DFT results

r²SCAN+rVV10 predicts that OH/GaAs(100)(2×2) with As–S dimer termination (intact molecule, surface coverage 0.78 nm^-2) (remark: a self-trapped state could be lower; the gap nearly closes, so it's sensitive to the cell and method; a bond of the surface opens) has a shortest adsorbate–surface O–As distance of 1.87 Å and a largest Δd(O-H) on adsorption of -0.009 Å.